Simulation summary

ωB97X-D3(BJ) gives the reactant complex for MoOF4(g) + Si(OH)(NH2)3(g) → MoO(OSi(NH2)3)F3(g) + HF(g) (singlet; second reactant: a molecular model of a silanol on nitride; surface modeled: silicon nitride) a molybdenum–fluorine distance for the bond that the reaction cleaves of 1.87 angstrom, a Mayer bond order of the reaction's scissile Mo–F bond of 0.82, a hydrogen–oxygen distance for the bond that the reaction cleaves of 0.96 angstrom, a Mayer bond order of the reaction's scissile H–O bond of 0.92, a r(Mo–O) for the bond made in the reaction of 3.95 angstrom and a Mayer bond order of the new Mo–O bond made by the reaction of 0.00.
ωB97X-D3(BJ) gives gaseous MoFCl3⁻ (quartet, anion of: trichlorofluoromolybdenum) a molybdenum–fluorine distance of 1.892 angstrom, a shortest center-to-ligand Mo-Cl distance of 2.309 angstrom, a maximum centre-to-ligand Mo–Cl distance of 2.387 angstrom, a smallest angle between two Mo–Cl bonds at the same Mo atom of 99 degrees, a largest Cl–Mo–Cl bond angle of 146 degrees and a smallest ∠(Cl–Mo–F) of 97 degrees.
PBE0-D3(BJ) gives gaseous MoF5(NCO) a central-atom-to-ligand Mo-F distance of 1.827 angstrom, a central-atom-to-ligand Mo-N distance of 1.910 angstrom, an intrinsic atomic orbital (IAO) charge of the central Mo atom of 2.24 e and a Bader charge of the central Mo atom of 3.22 e.
ωB97X-D3(BJ) gives the transition state for the gas-phase abstraction reaction MoF6 + H → MoF5 + HF (doublet path) a breaking Mo–F bond length of 1.87 angstrom, a Mo-F Mayer bond order (breaking bond) of 0.80, a length of the forming H–F bond of 1.63 angstrom and a Mayer bond order of the forming H-F bond of 0.10.
ωB97X-V predicts that the transition-state structure for vapor-phase formation of MoO(OSiH2OSiH2OSiH2OSiH2F)F3 from MoOF4 and cyclo-(OSiH2OSiH2OSiH2OSiH2) (singlet path; second reactant: a molecular model of a siloxane ring of four Si; surface modeled: silica) has a breaking Mo–F bond length of 2.18 angstrom, a Mo-F Mayer bond order (breaking bond) of 0.29, a breaking Si–O bond length of 1.93 angstrom, a Si-O Mayer bond order (breaking bond) of 0.52, a length of the forming Mo–O bond of 2.01 angstrom and a Mayer bond order of the forming Mo-O bond of 0.55.
ωB97X-D3(BJ) gives the transition state for the gas-phase protolysis reaction MoF6 + HCl → MoClF5 + HF (singlet path) a breaking Mo–F bond length of 2.07 angstrom, a Mo-F Mayer bond order (breaking bond) of 0.55, a breaking H–Cl bond length of 1.46 angstrom, a H-Cl Mayer bond order (breaking bond) of 0.59, a length of the forming Mo–Cl bond of 2.64 angstrom and a Mayer bond order of the forming Mo-Cl bond of 0.68.
ωB97X-D3(BJ) predicts that the post-reaction complex in the gas-phase reaction of MoOF4 with SiH(NH2)3 to give MoH(O)F3 and SiF(NH2)3 (singlet; second reactant: a molecular model of a hydride on nitride; surface modeled: silicon nitride) has a molybdenum–fluorine distance for the bond that the reaction cleaves of 3.86 angstrom, a Mayer bond order of the reaction's scissile Mo–F bond of 0.00, a silicon–hydrogen distance for the bond that the reaction cleaves of 2.85 angstrom, a Mayer bond order of the reaction's scissile Si–H bond of 0.00, a r(Mo–H) for the bond made in the reaction of 1.69 angstrom and a Mayer bond order of the new Mo–H bond made by the reaction of 0.92.
ωB97X-D3(BJ) gives the reactant-side complex on the gas-phase abstraction pathway from MoO2F2 + H to MoO2F + HF (doublet) a molybdenum–fluorine distance for the bond that the reaction cleaves of 1.84 angstrom, a Mayer bond order of the reaction's scissile Mo–F bond of 0.82, a r(H–F) for the bond made in the reaction of 3.38 angstrom and a Mayer bond order of the new H–F bond made by the reaction of 0.00.